First-principles data

| Compound | Space group | System | Method | Remark | Result |
|---|---|---|---|---|---|
| TaHfCSb | P6₃mc, No. 186 | - | r²SCAN+rVV10 | - | density of electronic states g(E) within roughly 0.2 eV on either side of the Fermi level 0.240 states/eV per atom |
| Mo₃V₄Ta | P4/mmm, No. 123 | - | PBEsol+SOC | - | density of electronic states g(E) within roughly 0.2 eV on either side of the Fermi level 1.074 states/eV per atom |
| ZrSc₃ | P4/mmm, No. 123 | - | LDA | - | density of electronic states g(E) within roughly 0.2 eV on either side of the Fermi level 1.415 states/eV per atom; average electron speed at the Fermi level 2.382 10⁵ m/s; modulus of rigidity (Hill average) 31.38 GPa; Hill-averaged Young's modulus 81.57 GPa; single-crystal elastic constant C11 121.1 GPa; single-crystal elastic constant C12 26.66 GPa |
| PtCu2Al2 | Cm | - | mBEEF | - | density of electronic states g(E) within roughly 0.2 eV on either side of the Fermi level 0.251 states/eV per atom |
| InAu₂ | I4/mmm, No. 139 | - | HSE06 | - | density of electronic states g(E) within roughly 0.2 eV on either side of the Fermi level 0.277 states/eV per atom; average electron speed at the Fermi level 13.41 10⁵ m/s |
| RhCo3Zn4 | P4/mmm | on the lattice of RhPt3Zn4 | PBEsol | - | density of electronic states g(E) within roughly 0.2 eV on either side of the Fermi level 1.489 states/eV per atom; degree of spin polarisation around EF -81.12 %; max. atomic spin moment ms 1.208 μ_B |
| CsAgAsCl6 | C2 | +1% uniaxial strain along [001], other dimensions held | r²SCAN+SOC | doubtful: the average over energy may be far from the value at the Fermi level itself, and can even change the other way | density of electronic states g(E) within roughly 0.2 eV on either side of the Fermi level 0.582 states/eV per atom |
| ZnPtHfSc | P4mm, No. 99 | - | r²SCAN | doubtful | density of electronic states g(E) within roughly 0.2 eV on either side of the Fermi level 0.474 states/eV per atom; average electron speed at the Fermi level 4.165 10⁵ m/s |